- CrSe2 [P-3m1], +3% biaxial strain in the (0001) plane, other dimensions held: rev-vdW-DF2 density of electronic states g(E) within roughly 0.2 eV on either side of the Fermi level 0.619 states/eV per atom, average band velocity magnitude at E_F 3.646 10⁵ m/s, degree of spin polarisation around E_F 66.09 %, highest spin magnetic moment among all atomic sites 2.562 μ_B, strain-induced change in total energy 14.95 meV/atom, mean in-plane normal stress in the tension-positive convention 3.809 GPa
- SrPbPI [R3m]: rev-vdW-DF2 effective mass of electrons 0.35 m_e
- ordered Ba0.5Sr0.5Hf0.5Ti0.5O3 [F-43m], at 5 GPa: DFT (PBEsol) mean atomic volume 12.8 Å³/atom
- SrPb2Cr3O9 [Fmm2]: PBE+U highest spin magnetic moment among all atomic sites 2.850 μ_B
- CuGaSi2O6 [C2/c]: hybrid DFT (HSE06) calculated E_g 3.75 eV
- wurtzite AlN [P63mc], -0.8% biaxial strain in the (0001) plane: SevenNet-l3i5 (machine-learned potential) strain-induced change in total energy 1.911 meV/atom, mean in-plane normal stress in the tension-positive convention -3.653 GPa
- GeSi3 [P3m1]: DFT (PBE) calculated minimum vertical band gap 0.606 eV
- CoNiTe2 [P-3m1], +1% uniaxial strain along [0001]: DFT (PBE) mean atomic volume 18.1 Å³/atom